DFT results

## bismuth rhodium sulfide (BiRhS) (P2₁3), (201) slab
r2SCAN+rVV10 results
surface energy: 1.35 J/m²

## CdZnS2 (I-42d)
HSE06 results
calculated band gap: 2.64 eV

## MgRhIn₂ intermetallic (Fm-3m)
BEEF-vdW results
density: 7.67 g/cm³
states at Fermi level: 0.32 per eV per atom

## actinium platinum germanide (Ac₂PtGe) (Amm2)
r2SCAN results
net moment: 0.00 μB per atom

## O in Al26Ga22N48
HSE (32% exact exchange) with Kumagai-Oba charge correction results
(+/−) depth: 0.299 eV
correlation energy U: -0.267 eV

## TiInSBr₅ (P2₁)
HSE06 results
calculated least direct gap: 2.68 eV

## HfO2: polar orthorhombic HfO2 with 1 N and 3 H added, and 1 O removed, in charge state −1, structure 421897
PBEsol results
energy from the start: -0.25 eV

## cadmium tin chloride (CdSnCl₆) (R-3), (0001) slab
r2SCAN+rVV10 results
ionization potential: 8.05 eV

## ZrBeSi (P63/mmc)
r2SCAN+rVV10 results
energy of formation: -0.80 eV per atom

## rucklidgeite (PbBi2Te4) (R-3m)
r2SCAN+rVV10 results
density: 7.78 g/cm³
energy above competing phases: -2 meV/atom
cohesive energy: 2.94 eV/atom
expt.: density 7.92 g/cm³ (trigonal)

## Si(O)–NH–Si dimer capped with fluorine on the left and hydrogen on the right at +1% strain
PBE results
strain and crowding energy: 0.50 eV per dimer
ionisation energy: 4.85 eV

## Al₂₃O₂₇N₅ (R3m)
r2SCAN results
binding energy of a hydrogen-like donor: 78.44 meV
orbital radius of a hydrogen-like donor: 9.7 Å
static permittivity that screens a point charge: 9.4